Simulation summary

a (001)-oriented TiAuHg2 surface in P4/nmm, #129 was studied in DFT-r2SCAN, where its work function Φ equals 4.22 eV.
The (10-13) surface of YZrB4 in P6/mmm was studied in DFT-r2SCAN, where its work function Φ equals 3.06 eV.